Computed values

cleavage of the Si–N bond by aqueous F⁻ in the Si(NH2)3-N(CH3)SiH3 cluster model of SiCN, extra explicit waters: 3, etchant: 1 M, mechanism: associative | ωB97M-V/C-PCM//B3LYP-D4 (remark: this method missed its lab check; ωB97M-V's Si-N barriers are far below those from measured etch rates) | largest free energy barrier at 25 °C measured from the reactants or any preceding minimum 84.7 kJ/mol | log10 of the pseudo-first-order Eyring rate constant per bond in s⁻¹ at 25 °C and 1 mol/L etchant -2.0